the reaction CH3OH* → CH2OH* + H* on Rh(211) precovered with 2.8 CH2CHCH2 per nm², 1.07 nm² cell by rev-vdW-DF2 (remark: this method missed its lab check on clean surfaces' barriers) => activation energy from the adsorbed reactant 0.72 eV, reverse barrier referenced to the products adsorbed separately 0.76 eV, ETS(covered) − ETS(clean), both relative to the gas phase 0.46 eV
Ir(acac)(CO)2* → Ir(CH3C(O)CC(CH3)O)(CO)2* + H* on Ir(111) with a NH precoverage of 3.7 per nm², 1.61 nm² cell, acac: acetylacetonate by RPBE//rev-vdW-DF2 (remark: the layer has a lower arrangement that the search missed; the barrier may be far too high, as the path may not begin at the reactant's lowest pose; the search may have missed a lower arrangement of the layer) => activation energy from the adsorbed reactant 1.56 eV, transition-state energy relative to the gas-phase reactant 1.15 eV, ETS(covered) − ETS(clean), both relative to the gas phase 0.58 eV
Cl transfer to the surface (AlCl3* → AlCl2* + Cl*) on the Al-terminated RuAl(100) slab with a preadsorbed F layer of 13.0 atoms nm⁻², slab cell with a surface area of 1.07 nm² by r2SCAN+rVV10//rev-vdW-DF2 (remark: the same calculation in rev-vdW-DF2 missed its lab check on clean surfaces' barriers; the surface itself rearranges; the layer rearranges into a higher form than its reference, and a lower one may exist; the barrier may be too high, as the path starts above the reactants' lowest state; the saddle has no imaginary mode on a rigid slab) => activation energy from the adsorbed reactant 0.22 eV
the reaction HCHO* → HCO* + H* on Mo(110) precovered with 2.3 acac per nm², 1.75 nm² cell, acac: acetylacetonate by rev-vdW-DF2 (remark: this method missed its lab check on clean surfaces' barriers; the layer has a lower arrangement that the search missed) => activation energy from the adsorbed reactant 0.33 eV